Within MACE-MPA-0 (machine-learned potential), Zr6GaN (R-3) is found to have a bulk elastic modulus of 109 GPa.